DFT results

When an m-Hf0.5Zr0.5O2 (110) slab in vacuum (P21/c, 3 cation layers) (Hf and Zr in alternate planes, bare) is calculated with r2SCAN+rVV10 (remark: not checked against measurements; it may have no barrier to the lower form; only metastable), the average metal–oxygen bond distance for O bonded to 2 cations on the side with the higher vacuum level is 2.00 Å, the avg. O Bader charge (bound to 2 cations, higher-E_vac face) is -1.25 e, the average metal–oxygen bond distance for O bonded to 3 cations on the side with the higher vacuum level is 2.13 Å and the avg. O Bader charge (bound to 3 cations, higher-E_vac face) is -1.31 e.